Simulation summary

Compound & Symmetry & System & Theory & Remark & Result & measured \\
\hline
ordered In$_{0.25}$Ga$_{0.25}$Al$_{0.5}$P & P3m1, #156 & - & HISS & - & computed band gap 2.33 eV & - \\
ordered Ga$_{0.6}$Al$_{0.4}$P$_{0.4}$Sb$_{0.6}$ & R3m, #160 & +1% (0001) biaxial strain & HISS & - & computed band gap 1.20 eV & - \\
RbLiZrF$_{6}$ & P312, #149 & - & DD-r²SCANH+SOC & - & computed band gap 13.48 eV & - \\
YZn$_{3}$Ru$_{2}$ & Cmmm, #65 & - & PBEsol+SOC & - & density of states within about 0.2 eV of the Fermi level 0.698 states/eV per atom & - \\
Ti$_{3}$NiPd$_{2}$Ge$_{3}$ & Amm2, #38 & +1.5% uniaxial deformation along [100] & MACE-MPA-0 (machine-learned potential) & - & lowest optical phonon at the zone centre (negative if imaginary) 85.51 cm⁻¹ & - \\
Mo$_{3}$S$_{4}$SeTe & Cm, #8 & under 6 GPa & rVV10 & without LO-TO splitting & top optical phonon 427 cm-1 & - \\
TiRh5 & Cmmm & - & HISS & - & lowest optical phonon at the zone centre (negative if imaginary) 136.0 cm⁻¹ & - \\
YInF6 & Fm-3m & - & HSE06 & - & density 3.447 g/cm³; mean distance to the nearest neighbour 2.087 Å; lattice constant a 8.491 Å; mean distance from the In site to its 6 nearest neighbours 2.075 Å & - \\
HfSnSSe$_{3}$ & Cm, #8 & - & r²SCAN+D3(BJ) & doubtful & hole mass (harmonic mean over directions) 0.591 m_e & - \\
Ga$_{2}$S$_{2}$Te & I4$_{1}$md, #109 & - & PBEsol & - & computed band gap 1.99 eV & - \\
beta-cristobalite-type GeO$_{2}$ & I$\bar{4}$2d, #122 & +3% biaxial strain in (001), no Poisson relaxation & DD-RSH-CAM & - & computed smallest direct gap 8.589 eV & unstrained GeO2 (rutile, P42/mnm): band gap 4.6 eV \\
LuGaO$_{3}$ & R$\bar{3}$c, #167 & - & MS0 & - & energy of formation -2.76 eV/atom & - \\